Calculated properties

Within r2SCAN, TiBeP (Pnma) is found to have a modulus of elasticity in shear of 51 GPa and a Young's modulus (Y) of 136 GPa.

Within r2SCAN, KTaAs₂O₈ (R3̄, no. 148) is found to have a modulus of elasticity in shear of 19.3 GPa and a Young's modulus (Y) of 42 GPa.

Within r2SCAN, AlSbO₂F₄ (P2₁/c, no. 14) is found to have a modulus of elasticity in shear of 71 GPa and a Young's modulus (Y) of 152 GPa.

Within r2SCAN, ZrNi2Si2 (I4/mmm) is found to have a modulus of elasticity in shear of 90 GPa and a Young's modulus (Y) of 231 GPa.